Simulation summary

| formula | symmetry | method | E_form [eV/atom] | experiment |
|---|---|---|---|---|
| C15 ZrV₂ | Fd3̄m, no. 227 | revTPSS | 0.06 | - |
| BaV₂O₅(SeO₃) | Pnma, no. 62 | r²SCAN+D4 | -2.36 | - |
| SnGeS₃ | P2₁/c, no. 14 | HSEsol | -0.43 | - |
| rhombohedral TiF3 | R-3c | LDA | -3.54 | formation enthalpy = -1412.1 kJ/mol (298 K) |
| alpha-Na2B4O7 | P-1 | PBE | -2.36 | formation enthalpy = -3291 kJ/mol (triclinic, 298 K) |
| ferruccite (NaBF₄) | Cmcm, no. 63 | PET-MAD (a learned potential that was trained on r²SCAN), at its own relaxed structure and not DFT's | -3.19 | formation enthalpy = -1844.7 kJ/mol, or -3.1865 eV/atom (298 K) |
| BaHgS₂ | Pmc2₁, no. 26 | BLYP | -1.16 | - |
| CuB2O4 | I-42d | revPBE+D3 | -1.76 | - |
| yellow-phase CsSnI₃ | - | PBE0 | -1.04 | - |
| α-BaZn2As2 | Pnma | vdW-DF3-opt2 | -0.72 | - |
| Eu₃Sb₄S₉ | Pnma, no. 62 | r²SCAN, corrected for spin-orbit coupling | -1.12 | - |
| Nb₃Se₅Cl₇ | P2₁/m, no. 11 | rVV10 | -1.11 | - |
| Cs₂Hg₃S₄ | Ibam, no. 72 | B3LYP | -0.62 | - |
| Sr₃Cu₂Sc₂O₅S₂ | I4/mmm, no. 139 | r²SCAN+D4 | -2.68 | - |
| vacancy-ordered double perovskite Rb₂TeBr₆ | - | revTPSS | -1.10 | - |
| USi₃ | Pm3̄m, no. 221 | r²SCAN+D3 | -0.34 | formation enthalpy = -31.6 kcal/mol (298 K) |